Calculated properties

SnGeO4 (#82)
functional: r²SCAN+rVV10
modulus of rigidity (G): 8 GPa
Young's modulus: 22 GPa

Ni3Te4 (#12)
functional: r2SCAN meta-GGA
modulus of rigidity (G): 35 GPa
Young's modulus: 92 GPa

Y5Pt2O12 (C2/m)
functional: r2SCAN meta-GGA
modulus of rigidity (G): 70 GPa
Young's modulus: 184 GPa

LaPd2Al3 (#191)
functional: r2SCAN meta-GGA
modulus of rigidity (G): 57 GPa
Young's modulus: 146 GPa

Tm3Os (#62)
functional: r2SCAN meta-GGA
modulus of rigidity (G): 35 GPa
Young's modulus: 92 GPa

MgZnTe2 (#115)
functional: r²SCAN+rVV10
modulus of rigidity (G): 17 GPa
Young's modulus: 46 GPa

InAsSe (#62)
functional: r²SCAN+rVV10
modulus of rigidity (G): 14 GPa
Young's modulus: 35 GPa

Zr5CdPb3 (#193)
functional: r2SCAN meta-GGA
modulus of rigidity (G): 57 GPa
Young's modulus: 145 GPa